DFT results

At the r2SCAN level, tetragonal Na6SnO5 in #107 shows a computed smallest direct gap including spin–orbit coupling (SOC) of 2.45 eV.